formula; case; functional; remark; result
a free-standing (010) film of 12 cation layers cut from monoclinic (P21/c) Hf0.5Zr0.5O2; Hf and Zr in alternate planes, bare; r2SCAN on r2SCAN+rVV10 geometries; not checked against measurements; "surface formation energy (mean of both faces) 1.49 J/m2; E − E(bulk monoclinic P21/c) 205.3 meV per cation; unsigned vacuum potential jump ΔV_vac between opposite faces 0.08 eV"
a free-standing (011) film of 8 cation layers cut from polar orthorhombic (Pca21) HfO2; polar axis c, 1×2 cell, with 1 × (O²⁻ added on the positive face and O²⁻ taken off on the negative face) per 74 Å² cell; LDA on r2SCAN+rVV10 geometries; not checked against measurements; "surface formation energy (mean of both faces) 1.84 J/m2; E − E(bulk monoclinic P21/c) 581.8 meV per cation; energy of the parent bulk crystal relative to the bulk monoclinic (P21/c) phase 48.6 meV per cation; vacuum-level shift on going from the negatively to the positively polarised face -0.22 eV"
freestanding ZrO2 membrane with (-101) faces and 7 cation layers, derived from the monoclinic P21/c polymorph; pristine surface; r2SCAN on r2SCAN+rVV10 geometries; not checked against measurements; "surface formation energy (mean of both faces) 1.45 J/m2; E − E(bulk monoclinic P21/c) 458.6 meV per cation; unsigned vacuum potential jump ΔV_vac between opposite faces 0.00 eV"